With r²SCAN, we obtain for Pd3Pt2Cu3 (space group Immm) a mean Bader charge (Pd) of -0.14 e, a mean Bader charge (Pt) of -0.25 e and a mean Bader charge (Cu) of 0.31 e. With r²SCAN, we obtain for Bi$_2$BrO$_4$Tm (space group P4/mmm, #123) a mean Bader charge (Tm) of 2.26 e, a mean Bader charge (Bi) of 1.86 e, a mean Bader charge (O) of -1.32 e and a mean Bader charge (Br) of -0.72 e. Calculations on PSc$_8$Se$_3$Te$_3$ (space group R$\bar{3}$m, #166) with r²SCAN yield a mean Bader charge (Sc) of 1.48 e, a mean Bader charge (P) of -2.20 e, a mean Bader charge (Te) of -1.48 e and a mean Bader charge (Se) of -1.74 e. Calculations on AcAs$_2$O$_8$Rb$_3$ (space group P$\bar{3}$m1, #164) with r²SCAN yield a mean Bader charge (Rb) of 0.88 e, a mean Bader charge (Ac) of 2.37 e, a mean Bader charge (As) of 2.79 e and a mean Bader charge (O) of -1.32 e. With r²SCAN, we obtain for Sc2O2S (space group P63/mmc) a mean Bader charge (Sc) of 2.03 e, a mean Bader charge (O) of -1.36 e and a mean Bader charge (S) of -1.33 e. Calculations on Ca$_3$Mg$_2$ (space group Fdd2, #43) with r²SCAN yield a mean Bader charge (Ca) of 1.02 e and a mean Bader charge (Mg) of -1.53 e. With r²SCAN, we obtain for AgAlLaZn (space group F$\bar{4}$3m, #216) a mean Bader charge (La) of 1.33 e, a mean Bader charge (Ag) of -0.86 e, a mean Bader charge (Zn) of -0.55 e and a mean Bader charge (Al) of 0.08 e. With r²SCAN, we obtain for Li2Ca3MgSi2N6 (space group C2/m) a mean Bader charge (Li) of 0.86 e, a mean Bader charge (Ca) of 1.48 e, a mean Bader charge (Mg) of 1.69 e, a mean Bader charge (Si) of 3.09 e and a mean Bader charge (N) of -2.34 e. Calculations on Fe3Pt5 (space group Ibam) with r²SCAN yield a mean Bader charge (Fe) of 0.91 e and a mean Bader charge (Pt) of -0.55 e. Calculations on half-Heusler ErNiSb (space group F-43m) with r²SCAN yield a mean Bader charge (Er) of 1.54 e, a mean Bader charge (Ni) of -0.74 e and a mean Bader charge (Sb) of -0.80 e. Calculations on AlCr$_4$Nb (space group F$\bar{4}$3m, #216) with r²SCAN yield a mean Bader charge (Nb) of 0.67 e, a mean Bader charge (Cr) of -0.41 e and a mean Bader charge (Al) of 0.98 e. With r2SCAN+U, we obtain for CsCu$_2$F$_4$ (space group C2/c, #15) a mean Bader charge (Cs) of 0.92 e, a mean Bader charge (Cu) of 1.06 e and a mean Bader charge (F) of -0.76 e. Calculations on GaLi$_5$S$_4$ (space group P2$_1$/m, #11) with r²SCAN yield a mean Bader charge (Li) of 0.89 e, a mean Bader charge (Ga) of 1.28 e and a mean Bader charge (S) of -1.43 e. With r²SCAN, we obtain for Au$_5$Cu$_3$ (space group Cmmm, #65) a mean Bader charge (Cu) of 0.39 e and a mean Bader charge (Au) of -0.23 e. Calculations on Pd$_6$Sb$_2$Se (space group P$\bar{6}$2m, #189) with r²SCAN yield a mean Bader charge (Pd) of -0.13 e, a mean Bader charge (Sb) of 0.52 e and a mean Bader charge (Se) of -0.24 e. With r²SCAN, we obtain for Ni$_2$SbSnTi$_2$ (space group R3m, #160) a mean Bader charge (Ti) of 1.38 e, a mean Bader charge (Ni) of -1.00 e, a mean Bader charge (Sn) of -0.30 e and a mean Bader charge (Sb) of -0.47 e. With r²SCAN, we obtain for VNiPt14 (space group P4/mmm) a mean Bader charge (V) of 1.45 e, a mean Bader charge (Ni) of 0.58 e and a mean Bader charge (Pt) of -0.15 e. Calculations on Al$_{10}$Os$_2$Yb (space group Cmcm, #63) with r²SCAN yield a mean Bader charge (Yb) of 1.36 e, a mean Bader charge (Os) of -6.32 e and a mean Bader charge (Al) of 1.13 e. With r2SCAN+rVV10, we obtain for K2Mg2SeS2 (space group C2/m) a mean Bader charge (K) of 0.81 e, a mean Bader charge (Mg) of 1.66 e, a mean Bader charge (Se) of -1.60 e and a mean Bader charge (S) of -1.67 e. With r2SCAN+rVV10, we obtain for LaNa$_2$PuSe$_4$ (space group P2/m, #10) a mean Bader charge (Na) of 0.86 e, a mean Bader charge (La) of 1.83 e, a mean Bader charge (Pu) of 1.74 e and a mean Bader charge (Se) of -1.32 e. Calculations on AgIn$_2$Sr (space group Cmcm, #63) with r²SCAN yield a mean Bader charge (Sr) of 1.35 e, a mean Bader charge (Ag) of -0.75 e and a mean Bader charge (In) of -0.30 e. With r²SCAN, we obtain for As$_4$Hf$_2$ScY (space group P2/m, #10) a mean Bader charge (Y) of 1.74 e, a mean Bader charge (Sc) of 1.64 e, a mean Bader charge (Hf) of 1.79 e and a mean Bader charge (As) of -1.74 e. Calculations on PbGa2NpCl8 (space group P2/m) with r2SCAN+rVV10 yield a mean Bader charge (Pb) of 1.36 e, a mean Bader charge (Ga) of 0.78 e, a mean Bader charge (Np) of 2.30 e and a mean Bader charge (Cl) of -0.65 e. Calculations on CoIrRhTi (space group Pmmm, #47) with r²SCAN yield a mean Bader charge (Ti) of 1.56 e, a mean Bader charge (Co) of 0.14 e, a mean Bader charge (Rh) of -0.67 e and a mean Bader charge (Ir) of -1.03 e. With r²SCAN, we obtain for BaMg$_3$ (space group Fm$\bar{3}$m, #225) a mean Bader charge (Ba) of 0.76 e and a mean Bader charge (Mg) of -0.25 e. Calculations on Hf$_3$N$_2$ (space group P$\bar{3}$m1, #164) with r²SCAN yield a mean Bader charge (Hf) of 1.31 e and a mean Bader charge (N) of -1.96 e. With r²SCAN, we obtain for Y5Pd4Pt (space group P4/mmm) a mean Bader charge (Y) of 1.67 e, a mean Bader charge (Pd) of -1.63 e and a mean Bader charge (Pt) of -1.86 e. With r²SCAN, we obtain for Bi$_2$O$_7$Sr$_2$ (space group Imma, #74) a mean Bader charge (Sr) of 1.65 e, a mean Bader charge (Bi) of 2.62 e and a mean Bader charge (O) of -1.22 e. With r²SCAN, we obtain for Al$_2$Ge$_3$Sr$_3$ (space group Cmcm, #63) a mean Bader charge (Sr) of 1.32 e, a mean Bader charge (Al) of 1.24 e and a mean Bader charge (Ge) of -2.14 e. Calculations on AuCuMnPd (space group I$\bar{4}$m2, #119) with r²SCAN yield a mean Bader charge (Mn) of 0.97 e, a mean Bader charge (Pd) of -0.42 e, a mean Bader charge (Cu) of 0.15 e and a mean Bader charge (Au) of -0.70 e. Calculations on Ag$_2$Mg$_3$Rh$_2$ (space group Cmmm, #65) with r²SCAN yield a mean Bader charge (Mg) of 1.58 e, a mean Bader charge (Rh) of -1.79 e and a mean Bader charge (Ag) of -0.57 e. Calculations on Ca$_2$IrRhSb$_2$ (space group Ibam, #72) with r²SCAN yield a mean Bader charge (Ca) of 1.35 e, a mean Bader charge (Rh) of -0.65 e, a mean Bader charge (Ir) of -0.99 e and a mean Bader charge (Sb) of -0.53 e.